InPS₄ (space group I4̄, no. 82) by TPSS -> effective mass of electrons 0.44 m₀
ZrAl₂SrO₆ (space group R32, no. 155) by GGA-PBEsol -> effective mass of electrons 1.79 m₀
4H-SiC, uniaxial strain ∥ [0001]: +2% by r²SCAN -> effective mass of electrons 0.34 m₀ [lab value: unstrained SiC (4H, P63mc): electron mass 0.36 m_e (300 K)]
AlScAs₂ (space group P3m1, no. 156) by GGA-PBE -> effective mass of electrons 0.74 m₀
MgS (space group P6₃mc, no. 186) by mBJ -> effective mass of electrons 0.34 m₀
ordered Sn₀.₂₅Ge₀.₇₅Se (space group Pm, no. 6) by rev-vdW-DF2 -> effective mass of electrons 0.23 m₀
Ga₃Sc₄BN₈ (space group Pm, no. 6) by GGA-PBE -> effective mass of electrons 0.34 m₀
Ge4SSe2Te (space group Pm) by GGA-PBEsol (remark: doubtful) -> effective mass of electrons 0.22 m₀